Calculated properties

We ran DFT-r2SCAN on an N vacancy with added H near the interface of Si3N4 on Si(001) (2.1 Å into the amorphous Si3N4 from interface 1) (remark: one site in one model; a lower state of another sort isn't counted; includes a wider rearrangement of the stack; the defect moves or rebonds away from this site; not checked against measurements) and found that its H binding energy (positive if bound) relative to interstitial H 4.3 Å into amorphous Si$_3$N$_4$, Fermi level at the VBM of Si is 2.15 eV.